Calculated properties

We ran DFT (PBEsol) on the (11-20) surface of InGaN2 (space group P3m1) (6.7 Å film) and found that its CBM depth below vacuum is 4.6 eV. We ran DFT-LDA on copper replacing lithium in Li2FeCoP2 (space group P-4m2) (sublattice concentration 1/8) (remark: doubtful: it includes the strain energy of another functional's geometry) and found that its substitutional energy is 1.2 eV.